When a Zn atom (bonded to 4 O; 3.41 Å from the defect) at interstitial H (charge -1; as H on metal; nearest metals Zn at 1.6 Å, Zn at 1.7 Å, In at 3.2 Å, In at 3.4 Å and Zn at 3.4 Å) in InGaZnO4 in a low-density amorphous state at 5.53 g/cm³ is calculated with HSE06 on r²SCAN geometries (remark: such values missed their lab check; a learned potential made the glass; usually not the lowest form at this charge), the ⁶⁷Zn C_Q is -17.6 MHz.